barium strontium hafnium oxide Ba2SrHf3O9 (P4mm), constrained to the Ba2SrTi3O9 lattice by PBE => mean distance to the nearest neighbour 2.163 Å, mean distance from the Hf site to its first shell of neighbours 2.002 Å
Pb2ZnS2Te (I4mm), on the lattice of Pb2SnS2Te by PBE => mean distance to the nearest neighbour 2.711 Å, mean distance from the Zn site to its first shell of neighbours 2.277 Å
La-Bi compound La2Bi (I4/mmm), (001) biaxial strain, ε_∥ = +2.25%, ε_⊥ = 0 by PBEsol => mean distance to the nearest neighbour 3.362 Å, shortest distance from Bi to its first shell of neighbours 3.371 Å, longest distance from Bi to its first shell of neighbours 3.466 Å
MnP-type platinum monogermanide, (001) biaxial strain, ε_∥ = -3.6%, ε_⊥ = 0 by PBEsol => mean distance to the nearest neighbour 2.451 Å, shortest distance from Ge to its first shell of neighbours 2.451 Å, longest distance from Ge to its first shell of neighbours 2.596 Å
thallium gallium phosphide TlGaP2 (R3m), constrained to the TlInP2 lattice by PBEsol => mean distance to the nearest neighbour 2.500 Å, mean distance from the Ga site to its 4 nearest neighbours 2.509 Å
MoNiSi2 (Pmn21), on the lattice of TiNiSi2 by PBE => mean distance to the nearest neighbour 2.433 Å, mean distance from the Mo site to its 11 nearest neighbours 2.719 Å
ordered TaGe0.5Si1.5 (Amm2), constrained to the W2GeSi3 lattice by PBEsol => mean distance to the nearest neighbour 2.621 Å, mean distance from the Ta site to its 10 nearest neighbours 2.639 Å
PtO2, sheet, -1.6% biaxial strain in its plane by PBEsol => mean distance to the nearest neighbour 2.019 Å, height between the outermost atoms 1.938 Å, shortest distance from Pt to its first shell of neighbours 2.019 Å, longest distance from Pt to its first shell of neighbours 2.019 Å
europium iron oxide Eu3FeO (Pm-3m), constrained to the Eu3GaO lattice by PBE => mean distance to the nearest neighbour 2.681 Å, mean distance from the Fe site to its 12 nearest neighbours 3.501 Å
BiSb3S6, sheet by PBEsol => mean distance to the nearest neighbour 2.645 Å, height between the outermost atoms 6.527 Å, lattice constant a 3.882 Å, lattice constant b 6.793 Å, mean distance from the S site to its first shell of neighbours 2.782 Å
MgSiSe3, sheet by PBE => mean distance to the nearest neighbour 2.541 Å, height between the outermost atoms 6.457 Å, lattice constant a 3.641 Å, mean distance from the Se site to its first shell of neighbours 2.660 Å
beta-tellurium(VI) oxide by PBE (remark: doubtful) => mean distance to the nearest neighbour 1.952 Å, shortest distance from Te to its first shell of neighbours 1.952 Å, longest distance from Te to its first shell of neighbours 1.952 Å
W2Si3C5 (I-4m2), (001) biaxial strain, ε_∥ = -3%, ε_⊥ = 0 by r²SCAN => mean distance to the nearest neighbour 1.886 Å, shortest distance from W to its first shell of neighbours 1.960 Å, longest distance from W to its first shell of neighbours 2.041 Å
lithium scandium telluride LiScTe4 (P2_1/c), applied [010]–[001] shear of +1.5% by PBEsol => mean distance to the nearest neighbour 2.818 Å, shortest distance from Li to its first shell of neighbours 2.865 Å, longest distance from Li to its first shell of neighbours 2.950 Å
neodymium vanadium oxide NdVO3 (Pm-3m), constrained to the NdCrO3 lattice by PBEsol => mean distance to the nearest neighbour 2.059 Å, mean distance from the V site to its 6 nearest neighbours 1.902 Å
scandium bismuth sulfide Sc2Bi2S3 (R-3m), constrained to the Sc2Bi2Se3 lattice by PBE+D3(BJ) => mean distance to the nearest neighbour 2.657 Å, mean distance from the S site to its first shell of neighbours 2.688 Å
yttrium iridium carbide YIrC2 (Amm2), constrained to the YCoC2 lattice by PBE => mean distance to the nearest neighbour 1.815 Å, mean distance from the Ir site to its 4 nearest neighbours 1.964 Å
ordered Sc0.5Ga0.5N (P3m1), applied [11-20]–[0001] shear of +3.6% by PBEsol => mean distance to the nearest neighbour 1.992 Å, shortest distance from N to its first shell of neighbours 1.944 Å, longest distance from N to its first shell of neighbours 2.124 Å
RbBC7 (Amm2), constrained to the CsBC7 lattice by PBEsol => mean distance to the nearest neighbour 1.644 Å, mean distance from the Rb site to its 12 nearest neighbours 3.316 Å
W2Mo2S5Se3 (Pm), +2.4% [100] uniaxial strain, lateral dimensions fixed by PBE+D3(BJ) => mean distance to the nearest neighbour 2.440 Å, shortest distance from Mo to its first shell of neighbours 2.404 Å, longest distance from Mo to its first shell of neighbours 2.552 Å
Hf2ZrVN4 (Cmmm), on the lattice of Hf2ZrNbN4 by PBEsol => mean distance to the nearest neighbour 2.221 Å, mean distance from the V site to its 6 nearest neighbours 2.201 Å
TiSSe, sheet, constrained to the MoSSe lattice by PBEsol => mean distance to the nearest neighbour 2.420 Å, height between the outermost atoms 3.211 Å, mean distance from the Ti site to its 6 nearest neighbours 2.450 Å
w-boron nitride, +2% [0001] uniaxial strain, lateral dimensions fixed by PBEsol => mean distance to the nearest neighbour 1.563 Å, shortest distance from N to its first shell of neighbours 1.563 Å, longest distance from N to its first shell of neighbours 1.607 Å
gallium monophosphide (R-3m), (0001) biaxial strain, ε_∥ = +3.6%, ε_⊥ = 0 by PBEsol => mean distance to the nearest neighbour 2.328 Å, shortest distance from P to its first shell of neighbours 2.221 Å, longest distance from P to its first shell of neighbours 2.435 Å
V2O2ClBr, sheet, +0.8% in-plane biaxial strain by PBE => mean distance to the nearest neighbour 2.133 Å, height between the outermost atoms 5.251 Å, shortest distance from V to its first shell of neighbours 1.967 Å, longest distance from V to its first shell of neighbours 2.383 Å
Ta2Se8I (I422), (001) biaxial strain, ε_∥ = +1.6%, ε_⊥ = 0 by PBE => mean distance to the nearest neighbour 2.547 Å, shortest distance from I to its first shell of neighbours 3.389 Å, longest distance from I to its first shell of neighbours 3.389 Å
IrNiGeSi (Pmc2_1), +3.6% [001] uniaxial strain, lateral dimensions fixed by r²SCAN => mean distance to the nearest neighbour 2.384 Å, shortest distance from Ge to its first shell of neighbours 2.374 Å, longest distance from Ge to its first shell of neighbours 2.855 Å
ordered Hf0.5Ti0.5Se2, sheet, +1.5% in-plane biaxial strain by PBE => mean distance to the nearest neighbour 2.616 Å, height between the outermost atoms 3.119 Å, shortest distance from Se to its first shell of neighbours 2.603 Å, longest distance from Se to its first shell of neighbours 2.679 Å
Hf2GeSiO8 (I-4m2), constrained to the Hf2SnSiO8 lattice by PBEsol => mean distance to the nearest neighbour 1.800 Å, mean distance from the Ge site to its 4 nearest neighbours 1.785 Å
PtNi3Si4 (R3), -4.5% biaxial strain in the (0001) plane, other dimensions held by PBE => mean distance to the nearest neighbour 2.327 Å, shortest distance from Pt to its first shell of neighbours 2.414 Å, longest distance from Pt to its first shell of neighbours 2.767 Å
Ge2BiSbTe5 (P3m1), constrained to the Ge2VSbTe5 lattice by rev-vdW-DF2 => mean distance to the nearest neighbour 2.945 Å, mean distance from the Bi site to its 6 nearest neighbours 3.102 Å
ordered Sn0.25Ge0.75 (P-4m2), (100) biaxial strain, ε_∥ = +2%, ε_⊥ = 0 by PBE => mean distance to the nearest neighbour 2.598 Å, shortest distance from Sn to its first shell of neighbours 2.686 Å, longest distance from Sn to its first shell of neighbours 2.698 Å